GeSiCSn in R3m; LDA; atomic volume: 16.7 A^3/atom
titanium iridium palladium silicide Ti2IrPdSi4 in Pm; r2SCAN; atomic volume: 14.5 A^3/atom
Na2OsBr6 in Fm-3m; MACE-MPA-0 (machine-learned potential); atomic volume: 31.6 A^3/atom
intermetallic AgAl in R-3m; PBEsol; atomic volume: 16.2 A^3/atom
silver hafnium oxide Ag2Hf2O5 in P4/mmm; LDA; atomic volume: 13.5 A^3/atom
ordered Al0.5Sc0.25In0.25N in P2/m, ε_[001] = +1.6%, uniaxial; r2SCAN; atomic volume: 10.2 A^3/atom
PtNi3GeSi3 in Pm, at p = 8 GPa; MACE-MPA-0 (machine-learned potential); atomic volume: 12.7 A^3/atom
magnesium zinc oxide MgZn2O3 in Cm, biaxial ε∥ = -0.8%, (001) plane; LDA; atomic volume: 11.4 A^3/atom